| formula | symmetry | functional | reflectance (450 nm) [%] | reflectance (550 nm) [%] | reflectance (633 nm) [%] | reflectance (650 nm) [%] |
|---|---|---|---|---|---|---|
| intermetallic PaRuIn | No. 12 | DFT-r2SCAN | 50 | 48 | 50 | 52 |
| BaRuIn2Ga | P4/mmm | DFT-r2SCAN | 47 | 45 | 48 | 46 |